Calculated properties

compound; space group; theory; result
Sc3RuAl3Si2; P-62m; r2SCAN meta-GGA; V/N 17 Å³/atom
KRhHfS3; P21/m, #11; r2SCAN meta-GGA; "unscreened Drude plasma energy 1.90 eV; unscreened plasma energy (minimum over polarisation directions) 0.24 eV; lowest plasmon energy 1.76 eV; threshold photon energy ħω_ib for interband absorption 0.44 eV; width Δ(ħω) of the transparency band above the plasmon 0.00 eV; total solar absorptance of an opaque surface 70 %"
PtSeS; R-3m, #166; r2SCAN+rVV10; compression modulus 44 GPa
Ti6C2O; P42/mnm, #136; r2SCAN meta-GGA; "lightness in the CIE L*a*b* color space 74; CIELAB a* 0.00; CIELAB b* 0.00; C* value in CIELAB color space 0.00"
HfNbCAs; P-3m1, #164; r2SCAN meta-GGA; g(EF) 0.16 per eV per atom
Zr3TiC2Sb2; P3m1, #156; r2SCAN meta-GGA; worst-axis ρ0λ 21.1 ×10⁻¹⁶ Ω m²
Ca2RhGa3; P63/mmc, #194; r2SCAN meta-GGA; "shortest Ga–Ga distance 2.66 angstrom; first-neighbor distance r(Rh–Ga) 2.67 angstrom; first-neighbor distance r(Ca–Ga) 3.11 angstrom"
CsPu2Cl7; Cmmm, #65; r2SCAN+U; centre of gravity of the occupied Cl 3p states with respect to the top of the valence band -2.59 eV
Na2AgHgF8; P-1, #2; r2SCAN meta-GGA; total magnetic moment per atom 0.1 μ_B/atom
Ba3CdRuO6; R-3c; r2SCAN meta-GGA; "first-neighbor distance r(Ru–O) 2.03 angstrom; first-neighbor distance r(Cd–O) 2.37 angstrom; first-neighbor distance r(Ba–O) 2.69 angstrom"
TlMnVSe3; Cmcm, #63; r2SCAN meta-GGA; "absolute value of the spin moment μS at the Mn site (SOC included) 3.94 Bohr magnetons; absolute value of the spin moment μS at the V site (SOC included) 1.82 Bohr magnetons"
BaAl4; I4/mmm; r2SCAN meta-GGA; "average Bader volume per Ba atom 26.7 Å^3; average Bader volume per Al atom 22.9 Å^3"
BiSb3S6; P21/m; r2SCAN+rVV10; "occupation n_6s per Bi atom 2.0; centre of gravity of the occupied Bi 6s states with respect to the top of the valence band -10.18 eV; occupation n_6p per Bi atom 2.1; occupation n_5s per Sb atom 1.9; centre of gravity of the occupied Sb 5s states with respect to the top of the valence band -8.30 eV; occupation n_5p per Sb atom 2.4"
Ti3TeI4Br3; P3m1, #156; r2SCAN+U+rVV10; "principal EFG component Vzz at the Ti site 8.02 ×10²¹ V/m²; electric field gradient asymmetry η at the titanium nucleus 0.08; absolute value of the nuclear quadrupole coupling constant of titanium 47.9 MHz; highest ν_NQR(Ti) 10.3 MHz; principal EFG component Vzz at the Te site 4.48 ×10²¹ V/m²; electric field gradient asymmetry η at the tellurium nucleus 0.05"
Hf4Zr2In3N3; C2/c, #15; r2SCAN meta-GGA; "first-neighbor distance r(Hf–N) 2.23 angstrom; first-neighbor distance r(Zr–N) 2.28 angstrom; first-neighbor distance r(Hf–In) 3.09 angstrom"
Ag2CoI4; I-42m, #121; r2SCAN+U+rVV10 shifted to the HSE06 gap; "direct-transition absorption onset at α = 1 × 10⁴ cm⁻¹ 2.99 eV; calculated E_onset − Eg 0.10 eV; direct-transition absorption onset at α = 10 × 10⁴ cm⁻¹ 3.11 eV; linear absorption coefficient (direct transitions, 589 nm) 0.00 per μm; theoretical maximum power conversion efficiency of a 0.5 μm thick solar cell from direct absorption 4.7 %"
C12H16Cl4N2O6Pd; P-1, #2; r2SCAN+rVV10; "occupation n_2p per N atom 2.9; centre of gravity of the occupied N 2p states with respect to the top of the valence band -6.77 eV; occupation n_1s per H atom 0.5; centre of gravity of the occupied H 1s states with respect to the top of the valence band -6.97 eV; occupation n_4d per Pd atom 8.8; centre of gravity of the occupied Pd 4d states with respect to the top of the valence band -1.39 eV"
CdRhTeO6; P-31c, #163; HSE06 hybrid DFT; calculated Eg (direct) 1.70 eV
Sc2MgAu3; P-3m1; r2SCAN meta-GGA; V/N 19 Å³/atom
CsTi2Cl7; P21/m, #11; r2SCAN+U+rVV10; "bulk/shear modulus ratio 1.86; longitudinal wave velocity 3.16 km s⁻¹; shear wave velocity 1.77 km s⁻¹; average elastic wave velocity vm 1.97 km s⁻¹; characteristic Debye temperature Θ 197 K; κ_min 0.42 W/m·K"
Ca2(OH)2IBr; Cm, #8; r2SCAN shifted to the HSE06 gap; "refractive index at 589 nm at 9° to the c axis 1.80; n (λ = 589 nm, E nearly ⊥ bc) 1.83; refractive index n along [010] at λ = 589 nm 1.83"
MgIn4Ga; C2/m; r2SCAN meta-GGA; "lightness in the CIE L*a*b* color space 96; CIELAB a* 0.00; CIELAB b* 0.00; C* value in CIELAB color space 0.00"
La2PdPtP2; P-6m2, #187; r2SCAN meta-GGA; "single-crystal elastic constant C11 206 GPa; single-crystal elastic constant C12 100 GPa; single-crystal elastic constant C13 74.4 GPa; single-crystal elastic constant C33 151 GPa; single-crystal elastic constant C44 43.3 GPa"
MnSb2N4H8S4; C2/c, #15; r2SCAN+rVV10; "first-neighbor distance r(N–H) 1.02 angstrom; first-neighbor distance r(Mn–N) 2.25 angstrom; first-neighbor distance r(H–S) 2.40 angstrom; first-neighbor distance r(Sb–S) 2.42 angstrom"